Computed values

1. gas-phase reaction ZrCp2Me2 → ZrCpMe2 + Cp: CCSD(T)//PBE0-D3(BJ) (remark: not checked against measurements) ΔH_diss(298 K) of the bond 442.4 kJ mol⁻¹
2. gas-phase reaction Ni(PMe3)3 → Ni(PMe3)2 + PMe3: ωB97M-V//PBE0-D3(BJ) (remark: this method missed its lab check) ΔH_diss(298 K) of the bond 130.5 kJ mol⁻¹, ΔG (298 K, 1 bar) 85 kJ mol⁻¹, ΔG (500 K, 1 bar) 51 kJ mol⁻¹, ΔG (700 K, 1 bar) 18 kJ mol⁻¹
3. the gas-phase reaction SiPh(NMe2)3 → Si(NMe2)3 + Ph: CCSD(T)//PBE0-D3(BJ) (remark: not checked against measurements) ΔH_diss(298 K) of the bond 434.2 kJ mol⁻¹
4. gas-phase reaction WF5Cl → WF5 + Cl: r2SCAN-D4//PBE0-D3(BJ) ΔH_diss(298 K) of the bond 359.0 kJ mol⁻¹
5. gas-phase reaction InF3(thf) → InF3 + THF, thf: tetrahydrofuran: CCSD(T)//PBE0-D3(BJ) ΔH_diss(298 K) of the bond 130.7 kJ mol⁻¹
6. gas-phase reaction Sc(vinyl)3 → Sc(vinyl)2 + vinyl: ωB97M(2)//PBE0-D3(BJ) (remark: not checked against measurements) ΔH_diss(298 K) of the bond 358.6 kJ mol⁻¹
7. gas-phase reaction Al(allyl)Me2 → AlMe2 + allyl: PBE0-D3(BJ) (remark: not checked against measurements) ΔH_diss(298 K) of the bond 275.4 kJ mol⁻¹, entropy of reaction at 298 K and 1 bar 172 J/(mol K)
8. gas-phase reaction InCl2(NEt2) → InCl2 + NEt2: ωB97M-V//PBE0-D3(BJ) (remark: not checked against measurements) ΔH_diss(298 K) of the bond 231.7 kJ mol⁻¹, ΔG (298 K, 1 bar) 178 kJ mol⁻¹, ΔG (500 K, 1 bar) 140 kJ mol⁻¹, ΔG (700 K, 1 bar) 102 kJ mol⁻¹
9. gas-phase reaction B(NHtBu)3 → B(NHtBu)2 + NHtBu: ωB97M(2)//PBE0-D3(BJ) (remark: not checked against measurements) ΔH_diss(298 K) of the bond 478.2 kJ mol⁻¹
10. the gas-phase reaction Fe(CO)4(py) → Fe(CO)3(py) + CO, py: pyridine: PBE0-D3(BJ) (remark: this method missed its lab check; a ground state's spin is unsure) ΔH_diss(298 K) of the bond 113.9 kJ mol⁻¹, entropy of reaction at 298 K and 1 bar 195 J/(mol K)
11. gas-phase reaction Hf(NMe2)(OH)3 → Hf(NMe2)(OH)2 + OH: PBE0-D3(BJ) (remark: not checked against measurements) ΔH_diss(298 K) of the bond 519.8 kJ mol⁻¹, entropy of reaction at 298 K and 1 bar 131 J/(mol K)
12. gas-phase reaction MoF5(NiPr2) → MoF5 + NiPr2: ωB97M-V//PBE0-D3(BJ) (remark: not checked against measurements; unsure, as CCSD(T) disagrees) ΔH_diss(298 K) of the bond 173.7 kJ mol⁻¹, ΔG (298 K, 1 bar) 110 kJ mol⁻¹, ΔG (500 K, 1 bar) 66 kJ mol⁻¹, ΔG (700 K, 1 bar) 24 kJ mol⁻¹
13. gas-phase reaction MoO2Cl2(AsH3) → MoO2Cl2 + AsH3: r2SCAN-D4//PBE0-D3(BJ) (remark: this method missed its lab check) ΔH_diss(298 K) of the bond 6.2 kJ mol⁻¹
14. gas-phase reaction InHCl2 → InHCl + Cl: ωB97M-V//PBE0-D3(BJ) (remark: not checked against measurements) ΔH_diss(298 K) of the bond 387.7 kJ mol⁻¹, ΔG (298 K, 1 bar) 348 kJ mol⁻¹, ΔG (500 K, 1 bar) 320 kJ mol⁻¹, ΔG (700 K, 1 bar) 293 kJ mol⁻¹
15. gas-phase reaction Si(OMe)3(OSiH3) → Si(OMe)2(OSiH3) + OMe: PBE0-D3(BJ) (remark: not checked against measurements) ΔH_diss(298 K) of the bond 487.6 kJ mol⁻¹, entropy of reaction at 298 K and 1 bar 184 J/(mol K)
16. gas-phase reaction SiCl3(Me-amd) → SiCl3 + Me-amd, Me-amd: N,N'-dimethylacetamidinato: ωB97M(2)//PBE0-D3(BJ) (remark: not checked against measurements) ΔH_diss(298 K) of the bond 432.7 kJ mol⁻¹